DFT results

Compound & Case & Theory & Remark & Binding energy (positive if bound) relative to interstitial H 5.5 Å into the amorphous InGa3Zn2O8 (Fermi level at the VBM of amorphous InGa3Zn2O8) [eV] & Binding energy (positive if bound) relative to interstitial H 5.5 Å into the amorphous InGa3Zn2O8 (Fermi level at mid-gap of amorphous InGa3Zn2O8) [eV] \\
\hline
N_O with added H near the a-Al2O3/a-InGa3Zn2O8 interface & 2.5 Å into the a-InGa3Zn2O8 from interface 1 & HSE06 hybrid DFT & one site in one model; includes a wider rearrangement of the stack; an unsure charge correction; the passivant doesn't stay bonded at the defect; not checked against measurements & -0.01 & -0.01 \\